LAK + Landauer transport predicts that the bcc Mo Σ17(530)/[001] symmetric tilt GB with O solute atoms (interstitially segregated, 3.46 solute atoms per square nanometre) (remark: the same calculation in r2SCAN missed its lab check on pure metals' clean boundaries; the solute changed the boundary's structure; may not be converged) has an increase in resistance-area product over the clean boundary of 0.211 fΩ m², a Sharvin-corrected specific resistance of 1.15 fΩ m², an electron reflection coefficient R (mean) of 57.0 % and a Landauer conductance per unit area of 0.4970 ×10¹⁵ S/m². PBEsol + Landauer transport gives interstitial O at the asymmetric 22° grain boundary (10 -9 -1 7)/(5 -11 6 7) in hcp Ru (site ranked 2 of 136 from the most stable by a learned potential, 0.84 solute atoms per nm²) (remark: the same calculation in r2SCAN missed its lab check on pure metals' clean boundaries) an increase in resistance-area product over the clean boundary of 0.025 fΩ m², a Sharvin-corrected specific resistance of 0.693 fΩ m², an electron reflection coefficient R (mean), (10 -9 -1 7) side incidence of 51.7 %, an electron reflection coefficient R (mean), (5 -11 6 7) side incidence of 52.8 % and a Landauer conductance per unit area of 0.7543 ×10¹⁵ S/m². LDA + Landauer transport gives Co at the Σ13 (510)[001] symmetric tilt grain boundary in fcc Cu (substituting for Cu, 3.07 solute atoms per nm²) (remark: the same calculation in r2SCAN missed its lab check on pure metals' clean boundaries; the functionals differ widely on the added resistance; what a magnetic solute adds depends strongly on the functional; may not be converged) an increase in resistance-area product over the clean boundary of 0.191 fΩ m², a Sharvin-corrected specific resistance of 0.300 fΩ m², an electron reflection coefficient R (mean) of 25.4 % and a Landauer conductance per unit area of 0.8460 ×10¹⁵ S/m².